Calculated properties

MnInF3 (Ama2, No. 40); HSEsol (remark: not the ground state); magnetization M 1.0 μ_B/atom
(010)-oriented Mn6V5Ge surface (Cmmm, No. 65), t_film = 18.1 Å; PBEsol (remark: doubtful); magnetization M 0.1 μ_B/atom
MnRh6Al5 (Cmmm); LDA; magnetization M 0.4 μ_B/atom
CoSeS (P213), (001) surface, 5.6 Å film; v2-sregTM; magnetization M 0.3 μ_B/atom
(110)-oriented CoFeTi2Sb2 surface (I-42d, No. 122), t_film = 8.3 Å; PBEsol; magnetization M 0.2 μ_B/atom
TlMoOCl4 (C2, No. 5), atomically thin sheet, 1 ML; LDA (remark: doubtful); magnetization M 0.1 μ_B/atom
NdTiGe (P4/nmm), (001) surface, 7.8 Å film; PBEsol; magnetization M 1.3 μ_B/atom
Na2Li2NpO5 (Cm); PBEsol+SOC; magnetization M 0.1 μ_B/atom
(001)-oriented Mn4UP2 surface (P42/mnm, No. 136), t_film = 7.1 Å; PBEsol+SOC (remark: doubtful); magnetization M 0.6 μ_B/atom
(11-20)-oriented Cu2Ni7 surface (P-31m, No. 162), t_film = 4.3 Å; HSE06 (remark: doubtful: the cells may be in different spin or electronic states, so their differences needn't come from the stated change); magnetization M 0.7 μ_B/atom
CoGaGe, (110) film, about 10 Å thick (on the ordered crystal's own axes), with Mn for the outermost Co; PBEsol; magnetization M 0.4 μ_B/atom
Heusler AlFe2Mn (Fm-3m, No. 225); vdW-DF-cx (remark: not the ground state); magnetization M 0.5 μ_B/atom; vs experiment: saturation moment per atom = 0.395 μB (L2_1)